First-principles data

According to TASK, C on O's site near the interface of amorphous Al2O3 on β-Ga2O3(-201) (β-Ga₂O₃, d = 3.4 Å from interface 1) (remark: one site in one model; includes a wider rearrangement of the stack; an unsure charge correction; its depth differs with its charge; the same calculation in HSE06 missed its lab check) has a (+4/+2) charge transition level above the VBM of β-Ga₂O₃ of 1.88 eV.
According to HSE06, a missing O atom near the interface of noncrystalline SiO₂ with the β-Ga₂O₃(010) surface (site 2.4 Å inside β-Ga₂O₃, measured from interface 1, coordinated by 4 Ga) (remark: one site in one model; a metastable level; this method missed its lab check) has a (+2/+1) charge transition level above the VBM of β-Ga₂O₃ of 3.70 eV, a transition level below conduction band of β-Ga2O3 (+2/+1) of 0.50 eV, a defect level (+2/+1) above EV of a-SiO₂ of 4.19 eV, a (+2/+1) charge transition level below the CBM of amorphous SiO₂ of 3.28 eV, a (+1/0) charge transition level above the VBM of β-Ga₂O₃ of 2.93 eV and a transition level below conduction band of β-Ga2O3 (+1/0) of 1.26 eV.